First-principles data

Ir/Au(111) (single adatom) / r2SCAN+rVV10 (remark: this method missed its lab check on metal adatoms; functionals disagree on its spin) / ΔE_ads from the free atom (negative = exothermic): -3.656 eV
pristine (010) face of beta-Ga₂O₃, band of the symmetric N-C stretch of CH3 bonded to N (one mode per cell) at the reacting site after the step SiMe3(NMe2) → SiMe3* + NMe2*, 1.4 nm² supercell / DFT-PBEsol (remark: the product may have lower forms) / d_avg of the bonds involved in the stretching mode: 1.483 Å
amorphous In-Ga-Zn-O (In:Ga:Zn = 2:3:1), metal with a share of the trapped electrons at an O vacancy (charge 0) / DFT-r2SCAN (remark: such values missed their lab check; a learned potential made the glass; some sites include a lasting rearrangement of the glass) / absolute ⁷¹Ga C_Q (mean of 32 sites where that metal is Ga): 18.5 MHz / minimum absolute ⁷¹Ga quadrupolar coupling constant C_Q among 32 sites where that atom is Ga: 5.4 MHz / upper end of the range of unsigned ⁷¹Ga quadrupole couplings C_Q at 32 such gallium sites: 40.1 MHz / site-to-site variation (1σ) in the magnitude of the ⁷¹Ga nuclear quadrupole coupling constant C_Q among 32 gallium sites: 7.9 MHz / average absolute C_Q of ⁷¹Ga, 29 sites with 3 O neighbours: 18.6 MHz / average absolute C_Q of ⁷¹Ga, 3 sites with 4 O neighbours: 17.4 MHz
hydroxylated α-Al₂O₃(0001) surface with 15.3 bridging OH groups per nm², Ni atom (in C5H5Ni; bonded to 5 C, and to 3 O of the surface) of the adsorbed product of the step O-H* + NiCp2 → O-Ni(C5H5)* + CpH, adsorbed at an areal density of 0.73/nm² / HSE06 ΔSCF on r2SCAN+rVV10 geometries (remark: its lab check passed, but had no case like this; its calibration, in a metal, may not carry over; the product may have lower forms; about the mean of a spin-split line; functionals disagree widely; less sure for a transition metal in a compound) / Ni 2p3/2 BE (vs. E_vac of the adsorbate-free surface, one-point calibration to experiment): 859.24 eV
P* on Cu(100), P at 1.7 at./nm², strongest binding site / rev-vdW-DF2 / perpendicular height of phosphorus measured from the outermost atoms of the clean surface: 1.36 Å / P–Cu NN distance: 2.26 Å / Bader net atomic charge Q(P): -0.30 e
TiSi₂O₆ (amorphous), reaction Si-O + NH3 → Si-NH2 + H-O of one molecule with one Si-O bond, at one typical 1.6 Å bond of the attacked SiO4 unit, leaving O shared by 1 Si and 2 Ti, its other bonds at 100° and 151° to this one / r2SCAN+rVV10 (remark: not checked against measurements; a learned potential made the glass; other bonds change too; the search is unsure in glasses with a metal; includes a lasting rearrangement of the glass) / energy of the pre-reaction complex relative to the gas-phase molecule and the bare glass: -0.42 eV
a-ZrF₄, reaction Zr(NMe2)* + 3 F* → Zr vacancy + ZrF3(NMe2)(g) at a top Zr atom (originally bonded to 6 F), surface unit cell of 1.39 nm² / HSE06-D3(BJ)//r2SCAN+rVV10 (remark: not checked against measurements; one site of one small amorphous model) / desorption energy of the volatile etch product: 3.14 eV
rhombohedral LaAlO3 (R-3c), vanadium (V, which isn't a vacancy) on Al's site, net spin 0 μB at charge +2 and 1 μB at charge +1 / DD-r2SCAN / (+2/+1) CTL above the VBM: 1.83 eV / (+2/+1) CTL below the CBM: 4.42 eV
TiSi2 (Cmcm), interstitial Sn / DFT-r2SCAN (remark: not checked against measurements; it pushes an atom of Si off its site) / heat of solution of Sn from bulk tin: 5.93 eV
Os (P63/mmc), free-standing 1.08 nm thick (0001) film, 5 atomic layers, with 7.7 O atoms/nm² adsorbed in an ordered layer on the top face, 300 K, current along [11-20] / PBEsol on rescaled r2SCAN geometries (remark: not checked against measurements) / conductance per unit width in the ballistic limit: 14.8 G₀/nm / area-specific ballistic conductance G_bal/A: 1.06 ×10¹⁵ S/m² / ballistic conductance per area normalized to the bulk value: 0.895 / bulk-normalized conductivity (CRTA, same τ as bulk): 0.620 / ballistic conductance relative to the clean film along the same crystal direction: 0.667
near-interfacial V_O defect with one S atom added, a-HfO₂ on a-InGaZnO₄, within non-crystalline HfO₂, 0.0 Å from interface no. 1 / DFT-HSE06 (remark: one site in one model; a metastable level; the passivant doesn't stay bonded at the defect; includes a wider rearrangement of the stack; this method missed its lab check) / E_t − E_v (+5/+4), a-InGaZnO₄: 1.53 eV
WF₆(g) + 2 (CH₃)₂NNH₂(g) -> W(s) + 2 CH₃NCH₂(g) + N₂(g) + 6 HF(g) / ωB97M(2) with measured sublimation enthalpies (remark: the same calculation in ωB97M-V missed its lab check) / enthalpy change of the reaction at 298 K: 2.34 eV